Calculations on SnZr2HfSe8 in Cm with PBE+D3(BJ) yield a V/N of 24.8 Å³/atom.

With PBE, we obtain for ordered Sc0.5Al0.5N in P3m1 a static k value of 11.9.

Calculations on TaLaBa2O6 in Pmm2 with MACE-MPA-0 (machine-learned potential) yield a V/N of 18.9 Å³/atom.

With PBEsol, we obtain for KLaHfRuO6 in F-43m a lattice parameter a of 7.967 Å, a ρ_calc of 7.271 g/cm^3 and a mean NN distance of 2.134 Å.

With PBEsol, we obtain for Co2Hf in Fd-3m a DOS within ~0.2 eV of EF of 1.336 states/eV per atom, a degree of spin polarisation around EF of 1.08 %, a Hill-averaged shear modulus GH of 104.4 GPa, a polycrystalline Young's modulus (Hill) of 265.1 GPa, a second-order elastic constant C11 of 306.5 GPa and a second-order elastic constant C44 of 119.0 GPa. Experiment gives Co2Hf (Fd-3m) a C11 of 256 GPa.

With PBEsol, we obtain for HfZr2SnS8 in I-4 (at 1 GPa) a lattice parameter a of 6.137 Å, a unit-cell parameter c of 12.80 Å, a ρ_calc of 5.073 g/cm^3, a mean NN distance of 2.474 Å, a shortest Sn nearest-neighbour distance of 2.413 Å and a d_max from Sn to its first coordination shell of 2.413 Å.

Calculations on CrFeCo2P2 in P-62m with PBEsol yield a calculated band gap Eg of 0.00 eV.

Calculations on GaSc2N3 in I4/mmm with r2SCAN (remark: doubtful: it includes the strain energy of another functional's geometry) yield a formation energy from the elements of -1.49 eV per atom.